DFT results

Formula  Symmetry  Method  Electronic part of the relative permittivity at the r²SCAN level  measured
NaLaSe2  R-3m  r2SCAN  5.37  -
BaCd2P2  P-3m1  r2SCAN  10.14  -
CsKHfCl6  F-43m  r2SCAN  2.76  -
Zn2PCl  Pna21  r2SCAN  5.38  -
Bi2O2(TeO3)  Aem2  r2SCAN  5.16  -
Na2TlAgF6  R3  r2SCAN  2.62  -
LiSrN  Pnma  r2SCAN  5.74  -
KTlCl4  I41/a  r2SCAN  3.00  -
TlF-II  -  r2SCAN  4.09  -
BaSrIn4P4  P-3m1  r2SCAN  10.55  -
RaPb2Cl6  P-3m1  r2SCAN  3.71  -
KBa4Sb3O  I4/mcm  r2SCAN  6.96  -
LaTiNbO6  Cc  r2SCAN  4.71  -
double perovskite Ba2MgUO6  -  r2SCAN  4.07  -
Li2TiH6  P-62m  r2SCAN  5.83  -
zinc-blende GaAs  F-43m  r2SCAN  11.76  electronic permittivity 10.89 (300 K)